* intermetallic Rh₄Sn₇Pb in P4̄3m, no. 215: r2SCAN-L energy of mixing from RhSn2 and RhPb2 in the Fm-3m structure 6.706 meV/atom